Calculated properties

Formula	Case	Functional	Remark	Sb 3d core-level shift (CLS) referenced to the ideal bulk crystal [eV]	Initial-state Sb 3d binding-energy shift with respect to the pristine crystal [eV]	Core-hole screening component of the antimony 3d XPS chemical shift vs. the defect-free crystal [eV]
zinc-blende GaSb	antimony–gallium divacancy (V_Sb–V_Ga), charge -2, atom: Sb with 3 Ga at 2.64 Å, 2.3 Å from the defect	r²SCAN ΔSCF	such values missed their lab check, which had only other elements; one k-point can split like atoms by about 0.3 eV	-0.97	-0.94	-0.03